Compound & Symmetry & Case & Method & Remark & Result & experiment \\
\hline
ZnSn5O6 & Cm & - & PBE+D3(BJ) & - & hole mass (harmonic mean over directions) 0.740 m_e & - \\
SnSi$_3$C$_4$ & P-43m & - & PBE & - & hole mass (harmonic mean over directions) 0.597 m_e; shear modulus (Hill average) 145.9 GPa; Young's modulus (Hill average) 347.2 GPa; elastic constant C11 322.6 GPa; elastic constant C12 118.6 GPa & - \\
Pb$_3$TiZr$_2$O$_9$ & Cmmm & at a pressure of 6 GPa & r2SCAN+rVV10 & doubtful & hole mass (harmonic mean over directions) 0.481 m_e & - \\
scandium aluminate (ScAlO$_3$) & Cm & ε_[100] = -0.8%, uniaxial & LAK & doubtful & hole mass (harmonic mean over directions) 1.670 m_e & - \\
antimony selenoiodide (SbSeI) & Pnma & +1% [100] uniaxial strain, lateral dimensions fixed & PBEsol+D3(BJ) & doubtful & hole mass (harmonic mean over directions) 0.614 m_e & - \\
In$_6$P$_5$As & P3m1 & - & PBEsol & doubtful: the gap is so narrow that the bands may be inverted & hole mass (harmonic mean over directions) 0.084 m_e & - \\
Mn2SiO4 & I-42m & - & LDA & not the ground state & hole mass (harmonic mean over directions) 1.982 m_e; largest spin moment on one atom 4.383 μB & Mn2SiO4 (orthorhombic, Pnma): ordered moment 5 μB (for Mn, 4.2 K) \\
SnGeSi$_2$O$_8$ & C2 & ε_[100] = +1.6%, uniaxial & r2SCAN+rVV10 & - & hole mass (harmonic mean over directions) 2.949 m_e; energy relative to the unstrained cell 0.165 meV/atom; uniaxial stress, positive in tension 0.456 GPa & - \\
PZT 50/50 (Pb$_2$ZrTiO$_6$) & P4/mmm & - & PBE & doubtful: the differences between the cells may be largely numerical noise or rounding & hole mass (harmonic mean over directions) 0.465 m_e & - \\
Zn4S2SeTe & Pmm2 & -3% biaxial strain in the (010) plane, other dimensions held & PBEsol & doubtful & hole mass (harmonic mean over directions) 0.285 m_e & - \\
W$_2$MoS$_4$Se$_2$ & P3m1 & - & PBE+D3(BJ) & - & hole mass (harmonic mean over directions) 0.730 m_e & - \\
Cd$_2$ZnSeTe$_2$ & Imm2 & +3% (100) biaxial strain, out-of-plane dimension fixed & r2SCAN & - & hole mass (harmonic mean over directions) 0.194 m_e; energy relative to the unstrained cell 16.64 meV/atom; mean in-plane stress, positive in tension 2.868 GPa & - \\
Ba3AsPO8 & R3m & +4.5% uniaxial strain along [0001] & PBEsol+D3 & - & hole mass (harmonic mean over directions) 2.628 m_e & - \\
AlSe & - & sheet & PBEsol & - & hole mass (harmonic mean over directions) 0.761 m_e & - \\
MgZn$_3$SSe$_3$ & Pm & biaxially strained by +1% in the (001) plane & r2SCAN & - & hole mass (harmonic mean over directions) 0.376 m_e; energy relative to the unstrained cell 0.978 meV/atom; mean in-plane stress, positive in tension 0.709 GPa & - \\
KNaH$_4$N$_2$ & Pm & at a pressure of 4.5 GPa & PW91 & doubtful & hole mass (harmonic mean over directions) 1.098 m_e & - \\